Simulation summary

With DFT (PBEsol), we obtain for Ni4Cu3In3 [P2/m] a DOS within ~0.2 eV of EF of 0.565 states/eV per atom, a Hill shear modulus of 34.38 GPa, a Young's modulus (Voigt–Reuss–Hill average) of 94.65 GPa, a Poisson's ratio νH in the Hill approximation of 0.377, a longitudinal wave velocity of the polycrystalline aggregate of 4.482 km/s and a speed of sound (shear waves, polycrystal) of 1.995 km/s. Calculations on D022-type Ni3Al with r2SCAN meta-GGA (remark: doubtful: the average over energy may be far from the value at the Fermi level itself, and can even change the other way) yield a DOS within ~0.2 eV of EF of 1.291 states/eV per atom. With HSE12, we obtain for MnFeZn4 [Immm] a DOS within ~0.2 eV of EF of 0.207 states/eV per atom, a near-EF spin polarization of -19.34 % and a largest atomic spin magnetic moment of 4.323 μ_B. Calculations on Mg2InAl2 [P2/m] with r2SCAN meta-GGA (remark: doubtful) yield a DOS within ~0.2 eV of EF of 0.351 states/eV per atom.